## subsurface O migration toward the (10-10) surface of Ru, adsorbed oxygen at 14.4 atoms per nm² (10 per cell), only the most loosely bound atom below the surface, moving from its most favorable site between 2.15 and 4.3 Å deep to the most favorable one at most 2.15 Å deep
r2SCAN+rVV10 + harmonic transition-state theory on rescaled rev-vdW-DF2 geometries and vibrations results
remark: not checked against measurements
log10 of the rate constant in s⁻¹ (200 °C): -1.8
log10 of the rate constant in s⁻¹ (300 °C): 0.8
log10 of the rate constant in s⁻¹ (400 °C): 2.7

## 4H-SiC (P63mc), vanadium (V, which isn't a vacancy) on Si's site next to a vacancy of Si, 4H polytype, charge -2, spin 1/2, on the hexagonal site of Si and the quasi-cubic site of Si, about C1 symmetry, nucleus: C with 4 Si at 1.87 to 1.91 Å, 2.93 Å from the atom with the most spin
r2SCAN on HSE06 geometries results
remark: the ground state is unsure
net spin on the atom (in its Voronoi cell): 0.029 electrons

## Br-Si(100)(2×1) with one Si-Br bond on each dimer atom, one impact of a neutral 25 eV Kr atom, θi = 0°, b = 0.93 Å from Br at +2.1 Å and 0.70 Å from Si at 0 Å relative to the top, T_slab = 0 K, depth positive below the host's top atom and negative above
r2SCAN molecular dynamics results
remark: one trajectory, not a mean
depth of the projectile (at 1.3 fs): -6.00 Å
depth of the projectile (at 9.8 fs): -5.35 Å
depth of the projectile (at 18.4 fs): -4.70 Å
depth of the projectile (at 27.3 fs): -4.06 Å
depth of the projectile (at 37.7 fs): -3.44 Å
depth of the projectile (at 53.6 fs): -2.95 Å

## monoclinic HfO2 (P21/c), Sr on Hf's site next to a vacancy of O, on the O site with 3 Hf neighbours at a mean 2.08 Å, net spin 0 μB at charge +2 and 1 μB at charge +1, in a metastable form at charge +1
DD-r2SCAN results
remark: one charge is never the lowest (negative U); such barriers missed their lab check, and real ones can be far lower
Marcus capture barrier (electron capture at charge +2): 0.17 eV

## amorphous In-Ga oxide (In:Ga = 2:1), O atom (bonded to 1 In and 2 Ga; 2.95 Å from the defect) at interstitial H (charge +1; as a hydroxyl; nearest metals In at 2.5 Å, In at 2.6 Å, Ga at 2.6 Å, In at 3.0 Å and In at 3.3 Å)
HSE06 on r2SCAN geometries results
remark: such values missed their lab check; a learned potential made the glass
quadrupole coupling C_Q of ¹⁷O: 6.03 MHz

## Fe_In-H complex near the a-HfO2/a-In2O3 interface, 3.0 angstroms inside the In2O3 (amorphous) from interface 1
HSE06 results
remark: one site in one model
net spin moment (charge state +3): 5 μB
largest Hirshfeld spin of one atom, on Fe (charge state +3): 4.18 μB

## carbon (C) (Fd-3m, #227), Ti_C at a Lomer edge dislocation, Burgers vector 1/2⟨110⟩, line along ⟨110⟩, glide plane (001), core structure: 5/7 ring, one defect per 10.1 Å of line
r2SCAN results
remark: not checked against measurements; the crystal between the cell's cores is strongly sheared
transition level above the bulk valence band (0/-1, at the core): 2.37 eV
transition level above the bulk valence band (-1/-2, at the core): 3.44 eV
transition level above the bulk valence band (0/-1, in the bulk): 3.73 eV

## germanium (Ge) (Fd-3m, #227), periodically ordered alloy containing 1 S_Ge per 16 Ge lattice sites, charge-neutral Ge15S cell with R3m symmetry, under [111] uniaxial tensile stress, remaining stresses zero
r2SCAN results
transverse strain (along [1-10], at 1% tensile strain): -0.2 %
transverse strain (along [1-10], at 2.5% tensile strain): -0.7 %
transverse strain (along [1-10], at 5% tensile strain): -1.2 %
transverse strain (along [1-10], at 7.5% tensile strain): -1.5 %
transverse strain (along [1-10], at 10% tensile strain): -1.8 %
transverse strain (along [1-10], at 12.5% tensile strain): -2.1 %

## clean (110) surface of molybdenum, O atom (bonded to C and Ti, and to Mo of the surface; one of 4 alike) of intact adsorbed Ti(OMe)4, surface concentration Γ = 0.89 nm⁻²
r2SCAN on r2SCAN+rVV10 geometries results
Bader charge of O (ground state): -1.21 e
Bader charge of O (with the core hole, counting its charge): -0.76 e
adsorbate's gain of Bader electrons with the core hole (which overstates the charge transfer): 0.61
range of the initial-state O 1s shifts over the like atoms (highest less lowest): 0.08 eV

## Mn at the Σ3 (112)[1-10] symmetric tilt grain boundary in fcc Ir, substituting for Ir, 5.52 solute atoms per nm²
r2SCAN + Landauer transport results
remark: this method missed its lab check on pure metals' clean boundaries; what a magnetic solute adds depends strongly on the functional; may not be converged
specific resistance added to the clean boundary's: 0.287 fΩ m²
specific resistance: 0.861 fΩ m²
mean electron reflection probability: 63.2 %
Landauer conductance per area: 0.7340 ×10¹⁵ S/m²

## low-cristobalite SiO2(101) (single-silanol coverage: 4.9 nm⁻²), band of the symmetric C-H stretch of CH3 bonded to Si (3 modes per cell) at the reacting site before the step O-SiMe3* + MoO2Cl2 → O-MoO2Cl* + SiMe3Cl (earlier: SiMe3(NMe2) binds at O-H and loses NMe2 as HNMe2), A_cell = 1.6 nm²
r2SCAN+rVV10 results
remark: such values missed their lab check in r2SCAN+rVV10
harmonic wavenumber (intensity-weighted mean): 3008 cm-1
anharmonic wavenumber (Morse estimate): 2882 cm-1
harmonic wavenumber with D in place of H: 2162 cm-1

## dititanium nitride (Ti2N) (P42/mnm, #136), bound B–vacancy pair, with the vacancy on the N site,, boron with 6 Ti in its first coordination shell
RPBE on rescaled r2SCAN geometries results
remark: not checked against measurements
binding energy of interstitial B to the vacancy (positive if they attract, without zero-point energy): 1.85 eV
binding energy of interstitial B to the vacancy (positive if they attract, with zero-point energy from r2SCAN): 1.85 eV

## Ni2Al3 (P-3m1), Na on Ni's site, rich limits set by the pure elements or spontaneous vacancies, ignoring other compounds
RPBE on r2SCAN geometries results
remark: not checked against measurements
solution energy (Ni-rich, Na from bulk Na): 4.00 eV
solution energy (Al-rich, Na from bulk Na): 2.51 eV

## CH3OH on Rh(211) in the presence of preadsorbed acac (1.7 ligands/nm²), 1.78 nm² cell, acac: acetylacetonate
r2SCAN+rVV10//rev-vdW-DF2 results
remark: the same calculation in rev-vdW-DF2 missed its lab check on clean surfaces; the slab's lower magnetic state isn't used; the clean surface's cell may differ in width
change in adsorption energy from the clean surface (positive if weaker): -0.24 eV

## dissociation of Mo(NH)(PF3)2* into Mo(NH)(PF3)* and PF3* on Mo/N-terminated β-Mo2N(001)
harmonic transition-state theory on rev-vdW-DF2 results
remark: this method missed its lab check on barriers; only an estimate, as no saddle converged
log10 of the forward rate constant in s⁻¹ (200 °C): 8.4
log10 of the forward rate constant in s⁻¹ (300 °C): 9.2
log10 of the forward rate constant in s⁻¹ (400 °C): 9.7
log10 of the backward rate constant in s⁻¹ (300 °C, per site at unit coverages): 8.6

## Si(CH3)3(OC(CH3)(CHC(CH3)(O)))* → acac* + Si(CH3)3* on Ni(111), acac: acetylacetonate
r2SCAN+rVV10//rev-vdW-DF2 results
remark: the same calculation in rev-vdW-DF2 missed its lab check
activation barrier from the adsorbed reactant: 1.16 eV
energy of the transition state relative to the gas-phase reactant: -1.33 eV

## amorphous In-Ga mixed oxide with a molar In-to-Ga ratio of 1:2, Ga atom (bonded to 5 O; to 4 O without the defect; 3.58 Å from the defect) at an O vacancy (charge 0; the missing O was bonded to 3 Ga; nearest metals Ga at 1.6 Å, Ga at 2.0 Å, Ga at 2.1 Å, In at 3.3 Å and Ga at 3.4 Å)
HSE06 on r2SCAN geometries results
remark: such values missed their lab check; a learned potential made the glass; includes a lasting rearrangement of the glass
quadrupole coupling C_Q of ⁷¹Ga: -16.1 MHz

## first intermediate in the aqueous cleavage of the Ge-Ge bond of Ge(OH)2-Ge on an edge of a ten-atom cage cut from germanium and capped with H, as on a (100) face (a cluster model of germanium) by OH⁻, 3 further explicit waters, etchant at 1 mol/L, associative path; at this point: adduct
B3LYP-D4/C-PCM results
Ge-Ge distance (bond to the leaving group): 2.463 Å

## amorphous In-Zn mixed oxide with a molar In-to-Zn ratio of 1:2, Zn atom (bonded to 5 O; 3.78 Å from the defect) at an O vacancy holding one H (charge +1; as H on metal; the missing O was bonded to 2 In and 2 Zn; nearest metals Zn at 2.0 Å, In at 2.1 Å, Zn at 2.1 Å, In at 2.5 Å and Zn at 2.9 Å)
r2SCAN results
remark: not checked against measurements; a learned potential made the glass; without the cell's charged background, about 0.2 eV higher per unit of positive charge; with the core hole its sign may differ
initial-state Zn 1s binding-energy shift (relative to its element's mean in the defect-free film): -0.21 eV
initial-state Zn 1s binding-energy shift (relative to the same atom without the defect): 0.03 eV

## ScAl (Pm-3m, #221), freestanding (100) thin film (t = 1.86 nm), 11-atomic-layer slab, Al termination on both surfaces, 300 K, current ∥ [010]
r2SCAN results
remark: not checked against measurements
ballistic conductance per width (Fermi level shifted by -0.2 eV): 10.1 G₀/nm
ballistic conductance per width (Fermi level shifted by -0.1 eV): 9.66 G₀/nm
ballistic conductance per width (Fermi level shifted by +0.1 eV): 8.19 G₀/nm
ballistic conductance per width (Fermi level shifted by +0.2 eV): 8.19 G₀/nm

## O-doped AlSb (F-43m, 6.25% of Sb sites substituted, 1.1×10²¹ cm⁻³), neutral dopants repeated periodically, r2SCAN-rVV10 lattice constants of the undoped host, site symmetry 3m, SOC neglected
LAK on r2SCAN geometries results
remark: not checked against measurements
calculated mean energy of the lowest majority-spin impurity band in the gap (above the valence band edge): 0.37 eV
calculated bottom of the lowest majority-spin impurity band in the gap (above the valence band edge): 0.12 eV
calculated top of the lowest majority-spin impurity band in the gap (above the valence band edge): 0.44 eV
filling of the lowest majority-spin impurity band in the gap: 100 %
share on O of the lowest majority-spin impurity band in the gap: 7 %
share on O's neighbors of the lowest majority-spin impurity band in the gap: 28 %

## aluminum nitride (AlN), Ca-for-Al substitution complexed with a Zn-for-Al substitution, charge -1, spin 1/2, about Cs symmetry, nucleus: N with 2 Al at 1.85 to 1.86 Å, 1 Zn at 2.03 Å and 1 Ca at 2.19 Å, with the most spin
r2SCAN on HSE06 geometries results
quadrupole coupling eQVzz/h of ¹⁴N: 4.63 MHz
net spin on the atom (in its Voronoi cell): 0.677 electrons

## reaction Si2H6* → 2 SiH3* on Si-terminated CoSi2(111) precovered with 3.4 acac per nm², 1.49 nm² cell, acac: acetylacetonate
harmonic transition-state theory on rev-vdW-DF2 results
remark: this method missed its lab check on clean surfaces' barriers; the layer has a lower arrangement that the search missed; the barrier may be too high, as the path starts above the reactants' lowest state; the surface itself rearranges; the layer rearranges into a higher form than its reference, and a lower one may exist; the barrier may be too low, as DFT didn't follow the whole path
log10 of the forward rate constant in s⁻¹ (200 °C): -5.9
log10 of the forward rate constant in s⁻¹ (300 °C): -2.9
log10 of the forward rate constant in s⁻¹ (400 °C): -0.7
log10 of the reaction probability per collision from the gas (300 °C, if the layer doesn't block it): -15.7

## amorphous In-Ga mixed oxide with a molar In-to-Ga ratio of 3:1, In atom (neighbours O at 2.16, 2.18, 2.21, 2.29, 2.39 and 2.60 Å; H at 1.84 Å; nearest metal In at 3.28 Å; 1.84 Å from the defect) at interstitial H (charge -1; as H on metal; nearest metals In at 1.8 Å, In at 2.1 Å, In at 2.3 Å, In at 2.8 Å and In at 3.5 Å)
HSE06 on r2SCAN geometries results
remark: such values missed their lab check, which had only other elements; a learned potential made the glass; usually not the lowest form at this charge; the sign means little, as η is near 1
quadrupole coupling C_Q of ¹¹⁵In: 237 MHz
field-gradient asymmetry η: 0.90

## hydroxylated wurtzite ZnO(0001) (5.6 bridging OH/nm²), Mo atom (bonded to 6 F, and to O of the surface) of intact adsorbed MoF6, surface concentration Γ = 0.92 nm⁻²
PBEsol ΔSCF on r2SCAN+rVV10 geometries results
remark: not checked against measurements; the slab has an unscreened polarization field; partly dissociated, with a bond stretched by over 18%; a bond of the surface opens; less sure, as electrons probably drifted into a level that the hole pulls down; less sure for a transition metal in a compound
core-level Mo 3d5/2 binding-energy shift (relative to Mo bonded to 6 F in gaseous MoF6): -6.58 eV

## amorphous In-Ga-Zn oxide (In:Ga:Zn = 3:1:2), Ga atom (bonded to 4 O; 2.58 Å from the defect) at an O vacancy holding two H (charge +2; as one H on metal and a hydroxyl; the missing O was bonded to 1 In and 2 Zn; nearest metals Zn at 1.9 Å, Zn at 2.0 Å, In at 2.1 Å, In at 3.3 Å and Ga at 3.4 Å)
HSE06 on r2SCAN geometries results
remark: such values missed their lab check; a learned potential made the glass; the sign means little, as η is near 1
quadrupole coupling C_Q of ⁷¹Ga: 11.4 MHz

## Pbcn-phase HfO2 with Pr substituting 12.5% of the cations, compensated by O vacancies at 3.12% of O sites, fully relaxed, single Hf28Pr4O62 SQS
r2SCAN results
remark: not checked against measurements; the polar phase is strongly distorted
energy relative to the polar Pca21 phase: 37.9 meV per formula unit

## substitutional Zn on an Hf site near the amorphous HfO2/amorphous In3GaZn2O8 interface, distance to interface 2 = 1.7 Å, in a-HfO2, O coordination number 6
HSE06 results
remark: one site in one model
net spin moment (charge state +2): 0.00 μB
length of the Zn atom's shortest bond, to O (charge state +2): 1.919 Å
intrinsic atomic orbital (IAO) charge of the Zn atom (charge state +2): 1.52 e

## amorphous InGaZnO4 of low density (5.24 g/cm³), O atom (neighbours Ga at 1.83 Å (which has 4 O), In at 2.06 Å (5 O), In at 2.08 Å (6 O); 2.65 Å from the defect) at an O vacancy holding one H (charge -1; as H on metal; the missing O was bonded to 1 In, 1 Ga and 1 Zn; nearest metals Ga at 1.5 Å, Zn at 1.7 Å, In at 2.3 Å, Zn at 3.0 Å and Zn at 3.3 Å)
r2SCAN results
remark: not checked against measurements; a learned potential made the glass; it may ionize in a larger cell; metals trap two of the electrons, and in HSE06 such forms are almost never as stable as charge +1; without the cell's charged background, about 0.2 eV higher per unit of positive charge; with the core hole its sign may differ
initial-state O 1s binding-energy shift (relative to its element's mean in the defect-free film): -0.04 eV
initial-state O 1s binding-energy shift (relative to the same atom without the defect): -0.71 eV

## a-Si2N2O, reaction Si-N + CH3OH → Si-OCH3 + H-N of one molecule with one Si-N bond, one representative bond, d(Si–N) = 1.72 Å, forming ∠Si–N–Si = 118° and 128°, attacked Si bound to 4 N, leaving N to 3 Si
transition-state theory on r2SCAN+rVV10 results
remark: not checked against measurements; a learned potential made the glass; other bonds change too; the attacked bond doesn't fully break; no tunnelling or back reaction
log10 of the prefactor in s⁻¹ (including the zero-point term, 900 °C): 13.6

## clean (100) surface of copper, surface Cu atom (bonded to H and 8 Cu; level with the adsorbate-free surface's top heavy atom; one of 3 alike) beside reacted HCl (split into Cl (on Cu) and H (on Cu)), surface concentration Γ = 0.99 nm⁻²
r2SCAN ΔSCF on r2SCAN+rVV10 geometries results
remark: other products may be lower
core-level Cu 2p3/2 binding energy (from the Fermi level, calibrated to one measured line): 932.60 eV
core-level Cu 2p3/2 binding-energy shift (relative to the substrate's own line): -0.21 eV
initial-state part of the Cu 2p3/2 shift (relative to the substrate's own line): -0.44 eV
final-state (screening) part of the Cu 2p3/2 shift (relative to the substrate's own line): 0.23 eV

## a free-standing (-111) film of 6 cation layers cut from monoclinic (P21/c) ZrO2, bare, doped with 2 Dy for Zr and 1 O vacancy per 44 Å² cell, dopants in the middle layers
r2SCAN on r2SCAN+rVV10 geometries results
remark: not checked against measurements
solution energy (taking up bixbyite Dy2O3 and giving off monoclinic ZrO2): 0.694 eV per Dy
magnitude of the change on doping in the vacuum-level step: 0.38 eV